Simulation summary

crystal & space group & method & stiffness matrix element C11 [GPa] & stiffness matrix element C12 [GPa] & stiffness matrix element C13 [GPa] & stiffness matrix element C33 [GPa] & stiffness matrix element C44 [GPa] \\
\hline
ScIn$_3$Te$_6$ (scandium indium telluride) & R3, no. 146 & SevenNet-l3i5 (machine-learned potential) & 45.99 & 29.19 & 23.96 & 41.44 & -2.56 \\